First-principles data

PBE0-D3(BJ)/SMD//B3LYP-D4 with no outer waters and a literature proton hydration energy run on reaction [ZrCl3(OH)(H2O)2] + Cl⁻ + H⁺ ⇌ [ZrCl4(H2O)2] + H2O in aqueous solution (remark: not checked against measurements, and ωB97M-V/SMD's mean absolute error on binding constants is 8.1 log units) finished: log10 equilibrium constant (25 °C) = 4.9
ωB97M-V/C-PCM//B3LYP-D4 with no outer waters run on aqueous ligand exchange reaction [Ge(OH)6]²⁻ + C2H5NO2 → [Ge(C2H4NO2)(OH)5]²⁻ + H2O, ligand, in any protonation state: glycinate (remark: not checked against measurements, and ωB97M-V/SMD's mean absolute error on binding constants is 8.1 log units) finished: log10 equilibrium constant (25 °C) = 9.1